AlB3P4 in P-43m (+3% uniaxial strain parallel to [111]) was studied in HSE06 hybrid DFT, where its calculated E_gap equals 1.40 eV.